Computed values

CaBi6V4O20 (space group P-1) by r²SCAN -> elastic modulus c11 117 GPa, elastic modulus c12 14.7 GPa, elastic modulus c13 35.6 GPa, elastic modulus c22 109 GPa, elastic modulus c23 41.8 GPa, elastic modulus c33 72.5 GPa
Cr5 Cs1 Te8 (space group C2/m) by r2SCAN+rVV10 -> elastic modulus c46 5.4 GPa
Co1 O10 P2 V2 (space group P2₁/c) by r2SCAN+U -> elastic modulus c46 -3.8 GPa
In4 La5 Zn1 (space group P4/mmm) by r²SCAN -> elastic modulus c11 67.7 GPa, elastic modulus c12 35.3 GPa, elastic modulus c13 43.9 GPa, elastic modulus c33 63.1 GPa, elastic modulus c44 37.5 GPa, elastic modulus c66 37.7 GPa
C4 Hf8 N3 (space group C2/m) by r²SCAN -> elastic modulus c44 172 GPa, elastic modulus c55 171 GPa, elastic modulus c66 166 GPa, elastic modulus c15 0.7 GPa, elastic modulus c25 0.1 GPa, elastic modulus c35 1.0 GPa
As3 La1 Ni4 (space group P4/mmm) by r²SCAN -> elastic modulus c11 204 GPa, elastic modulus c12 81.7 GPa, elastic modulus c13 98.8 GPa, elastic modulus c33 87.1 GPa, elastic modulus c44 45.0 GPa, elastic modulus c66 26.8 GPa
Y5Ta2O12 (space group C2/m) by r²SCAN -> elastic modulus c44 59.4 GPa, elastic modulus c55 78.2 GPa, elastic modulus c66 63.2 GPa, elastic modulus c15 -4.2 GPa, elastic modulus c25 -0.7 GPa, elastic modulus c35 3.9 GPa
C₁₀H₁₆O₂ (space group Cc) by r2SCAN+rVV10 -> elastic modulus c44 13.1 GPa, elastic modulus c55 10.4 GPa, elastic modulus c66 7.8 GPa, elastic modulus c15 0.4 GPa, elastic modulus c25 -0.5 GPa, elastic modulus c35 -0.6 GPa